First-principles data

compound & space group & theory & bulk modulus [GPa] \\
\hline
PbZn2F6 & P-31m, #162 & DFT (r2SCAN) & 76 \\
BaSrYSbO6 & F-43m, #216 & DFT (r2SCAN) & 142 \\
Sc3HgN & Pm-3m, #221 & DFT (r2SCAN) & 121 \\
Sr5Ag2O8 & I4/mmm & DFT (r2SCAN) & 99 \\
ordered ZnSiAs0.5P1.5 & C2, #5 & DFT (r2SCAN) & 89 \\
TaVO4 & I41md, #109 & DFT (r2SCAN) & 232 \\
CdMnS2 & P3m1, #156 & DFT (r2SCAN) & 60 \\
Zn2TeS & Cm & DFT (r2SCAN) & 61 \\